{"compound": "bare RuAl(110)", "system": "surface Ru atom (bonded to H, 6 Al and 4 Ru, and to Si of the adsorbate; 0.1 Å above the adsorbate-free surface's top heavy atom) beside reacted SiHMe3 (split into C2H6Si (on Ru), H (on Ru) and CH3 (on Ru)), coverage 1.00 per nm²", "method": "r²SCAN ΔSCF on r²SCAN+rVV10 geometries", "remark": "its lab check passed, but had no case like this; other products may be lower", "ruthenium 3d5/2 core-electron binding energy shift (ΔCEBE) from the same level in the substrate [eV]": 0.40, "initial-state component of the Ru 3d5/2 binding energy shift with respect to the substrate line [eV]": 0.30, "final-state (screening) contribution to the Ru 3d5/2 binding energy shift from the substrate line [eV]": 0.10}